Computed values

(0001)-oriented Ta<sub>2</sub>RhAl<sub>3</sub> surface (space group P6<sub>3</sub>/mmc, hexagonal), slab: large / DFT (r2SCAN) / OH adsorption energy using the regularized-restored SCAN (r²SCAN) functional -2.007 eV
(301)-oriented Al<sub>8</sub>Si surface (space group I4/mmm, tetragonal), slab: large / DFT (r2SCAN) / OH adsorption energy using the regularized-restored SCAN (r²SCAN) functional -1.09 eV
Ba<sub>4</sub>Nb<sub>14</sub>O<sub>23</sub> (space group Cmmm, orthorhombic) / DFT (r2SCAN) (remark: −2.43 eV on another face) / OH adsorption energy using the regularized-restored SCAN (r²SCAN) functional -1.324 eV
Li<sub>3</sub>MgAl<sub>8</sub> (space group P3m1, trigonal) / DFT (r2SCAN) / OH adsorption energy using the regularized-restored SCAN (r²SCAN) functional -1.67 eV / r²SCAN adsorption energy of Cl -1.93 eV / ΔE(Cl*) − ΔE(OH*) computed with r2SCAN -0.26 eV
TlCu2Te2 (space group I4/mmm), (001) surface / DFT (r2SCAN) / OH adsorption energy using the regularized-restored SCAN (r²SCAN) functional 0.45 eV / OOH adsorption energy using the regularized-restored SCAN (r²SCAN) functional 3.86 eV / r2SCAN adsorption energy difference (OH minus OOH) -3.406 eV
(101)-oriented Li<sub>4</sub>IrO<sub>4</sub> surface (space group I4/m, tetragonal) / DFT (r2SCAN) / OH adsorption energy using the regularized-restored SCAN (r²SCAN) functional 1.06 eV / OOH adsorption energy using the regularized-restored SCAN (r²SCAN) functional 4.03 eV / r2SCAN adsorption energy difference (OH minus OOH) -2.967 eV
(111)-oriented MgIn<sub>3</sub> surface (space group Pm-3m, cubic), slab: large / DFT (r2SCAN) / OH adsorption energy using the regularized-restored SCAN (r²SCAN) functional -0.74 eV / OOH adsorption energy using the regularized-restored SCAN (r²SCAN) functional 2.81 eV / r2SCAN adsorption energy difference (OH minus OOH) -3.55 eV
(100)-oriented Mg<sub>2</sub>Si surface (space group Pnma, orthorhombic) / DFT (r2SCAN) / OH adsorption energy using the regularized-restored SCAN (r²SCAN) functional -1.64 eV / r²SCAN adsorption energy of Cl -2.18 eV / ΔE(Cl*) − ΔE(OH*) computed with r2SCAN -0.543 eV
(001)-oriented HoTi<sub>2</sub>Al<sub>4</sub> surface (space group I4/mmm, tetragonal), slab: large / DFT (r2SCAN) / OH adsorption energy using the regularized-restored SCAN (r²SCAN) functional -2.038 eV
(201)-oriented Zr<sub>4</sub>N<sub>5</sub> surface (space group C2/m, monoclinic), slab: large / DFT (r2SCAN) / OH adsorption energy using the regularized-restored SCAN (r²SCAN) functional -1.68 eV
SrAg2In3 (space group C2/m), (11-3) surface / DFT (r2SCAN) / OH adsorption energy using the regularized-restored SCAN (r²SCAN) functional -0.87 eV / OOH adsorption energy using the regularized-restored SCAN (r²SCAN) functional 2.47 eV / r2SCAN adsorption energy difference (OH minus OOH) -3.337 eV
(100)-oriented NiZn<sub>2</sub> surface (space group P4/mmm, tetragonal) / DFT (r2SCAN) / OH adsorption energy using the regularized-restored SCAN (r²SCAN) functional -1.01 eV / r²SCAN adsorption energy of Cl -1.73 eV / ΔE(Cl*) − ΔE(OH*) computed with r2SCAN -0.724 eV
(10-11)-oriented hexagonal TaB<sub>2</sub> surface / DFT (r2SCAN) / OH adsorption energy using the regularized-restored SCAN (r²SCAN) functional -0.62 eV / OOH adsorption energy using the regularized-restored SCAN (r²SCAN) functional 2.60 eV / r2SCAN adsorption energy difference (OH minus OOH) -3.216 eV
(0001)-oriented Mg<sub>2</sub>B surface (space group P-3m1, trigonal) / DFT (r2SCAN) / OH adsorption energy using the regularized-restored SCAN (r²SCAN) functional -2.07 eV / r²SCAN adsorption energy of Cl -2.20 eV / ΔE(Cl*) − ΔE(OH*) computed with r2SCAN -0.132 eV
PdCu3Au4 (space group P4/mmm), (104) surface / DFT (r2SCAN) / OH adsorption energy using the regularized-restored SCAN (r²SCAN) functional 0.13 eV / OOH adsorption energy using the regularized-restored SCAN (r²SCAN) functional 3.67 eV / r2SCAN adsorption energy difference (OH minus OOH) -3.538 eV
BiPt2Te3 (space group P-3m1), (0001) surface / DFT (r2SCAN) / OH adsorption energy using the regularized-restored SCAN (r²SCAN) functional 0.43 eV / OOH adsorption energy using the regularized-restored SCAN (r²SCAN) functional 3.84 eV / r2SCAN adsorption energy difference (OH minus OOH) -3.412 eV
(112)-oriented PdAu<sub>3</sub> surface (space group I4/mmm, tetragonal) / DFT (r2SCAN) / OH adsorption energy using the regularized-restored SCAN (r²SCAN) functional 1.03 eV / OOH adsorption energy using the regularized-restored SCAN (r²SCAN) functional 4.24 eV / r2SCAN adsorption energy difference (OH minus OOH) -3.208 eV
(10-11)-oriented Rh<sub>3</sub>Se<sub>8</sub> surface (space group R-3, rhombohedral), slab: large / DFT (r2SCAN) / OH adsorption energy using the regularized-restored SCAN (r²SCAN) functional 0.28 eV / OOH adsorption energy using the regularized-restored SCAN (r²SCAN) functional 3.48 eV / r2SCAN adsorption energy difference (OH minus OOH) -3.205 eV
(112)-oriented CuAu<sub>3</sub> surface (space group I4/mmm, tetragonal) / DFT (r2SCAN) / OH adsorption energy using the regularized-restored SCAN (r²SCAN) functional 0.47 eV / OOH adsorption energy using the regularized-restored SCAN (r²SCAN) functional 3.98 eV / r2SCAN adsorption energy difference (OH minus OOH) -3.509 eV
(010)-oriented Ho<sub>2</sub>Ni<sub>2</sub>Pb surface (space group Cmmm, orthorhombic) / DFT (r2SCAN) / OH adsorption energy using the regularized-restored SCAN (r²SCAN) functional -2.05 eV / r²SCAN adsorption energy of Cl -2.75 eV / ΔE(Cl*) − ΔE(OH*) computed with r2SCAN -0.70 eV
(110)-oriented Mg<sub>2</sub>PdAg surface (space group P4/mmm, tetragonal) / DFT (r2SCAN) / OH adsorption energy using the regularized-restored SCAN (r²SCAN) functional -1.34 eV / OOH adsorption energy using the regularized-restored SCAN (r²SCAN) functional 2.45 eV / r2SCAN adsorption energy difference (OH minus OOH) -3.79 eV
Ho2Ni2Bi (space group Cmmm), (010) surface / DFT (r2SCAN) / OH adsorption energy using the regularized-restored SCAN (r²SCAN) functional -1.89 eV / r²SCAN adsorption energy of Cl -2.38 eV / ΔE(Cl*) − ΔE(OH*) computed with r2SCAN -0.489 eV
(010)-oriented Y<sub>2</sub>Cu<sub>3</sub> surface (space group Cmcm, orthorhombic) / DFT (r2SCAN) / OH adsorption energy using the regularized-restored SCAN (r²SCAN) functional -2.28 eV / r²SCAN adsorption energy of Cl -2.88 eV / ΔE(Cl*) − ΔE(OH*) computed with r2SCAN -0.597 eV
(001)-oriented HoMoC<sub>2</sub> surface (space group Pnma, orthorhombic) / DFT (r2SCAN) / OH adsorption energy using the regularized-restored SCAN (r²SCAN) functional -1.97 eV
Rb4RuO4 (space group C2/m), (20-1) surface / DFT (r2SCAN) / OH adsorption energy using the regularized-restored SCAN (r²SCAN) functional -0.42 eV / OOH adsorption energy using the regularized-restored SCAN (r²SCAN) functional 2.45 eV / r2SCAN adsorption energy difference (OH minus OOH) -2.87 eV
(101)-oriented Pt<sub>3</sub>TlAs surface (space group P4/nmm, tetragonal) / DFT (r2SCAN) / OH adsorption energy using the regularized-restored SCAN (r²SCAN) functional 0.02 eV / OOH adsorption energy using the regularized-restored SCAN (r²SCAN) functional 3.57 eV / r2SCAN adsorption energy difference (OH minus OOH) -3.552 eV
(11-20)-oriented NiZn<sub>5</sub> surface (space group P-62m, hexagonal) / DFT (r2SCAN) / OH adsorption energy using the regularized-restored SCAN (r²SCAN) functional -0.20 eV / r²SCAN adsorption energy of Cl -0.98 eV / ΔE(Cl*) − ΔE(OH*) computed with r2SCAN -0.779 eV
(121)-oriented TmVO<sub>3</sub> surface (space group Pnma, orthorhombic) / DFT (r2SCAN) / OH adsorption energy using the regularized-restored SCAN (r²SCAN) functional -1.86 eV / OOH adsorption energy using the regularized-restored SCAN (r²SCAN) functional 2.02 eV / r2SCAN adsorption energy difference (OH minus OOH) -3.885 eV
(0001)-oriented Zr<sub>2</sub>Al<sub>3</sub>C<sub>4</sub> surface (space group P6<sub>3</sub>/mmc, hexagonal) / DFT (r2SCAN) / OH adsorption energy using the regularized-restored SCAN (r²SCAN) functional -1.95 eV / r²SCAN adsorption energy of Cl -2.49 eV / ΔE(Cl*) − ΔE(OH*) computed with r2SCAN -0.537 eV
(10-11)-oriented AlB2-type ZrB<sub>2</sub> surface (space group P6/mmm, hexagonal), slab: large / DFT (r2SCAN) / OH adsorption energy using the regularized-restored SCAN (r²SCAN) functional -1.90 eV
(0001)-oriented NiNb<sub>4</sub>Se<sub>8</sub> surface (space group P6<sub>3</sub>/mmc, hexagonal) / DFT (r2SCAN) / OH adsorption energy using the regularized-restored SCAN (r²SCAN) functional -0.304 eV
(11-21)-oriented Mg<sub>2</sub>In surface (space group P-62m, hexagonal) / DFT (r2SCAN) / OH adsorption energy using the regularized-restored SCAN (r²SCAN) functional -2.11 eV / r²SCAN adsorption energy of Cl -2.36 eV / ΔE(Cl*) − ΔE(OH*) computed with r2SCAN -0.242 eV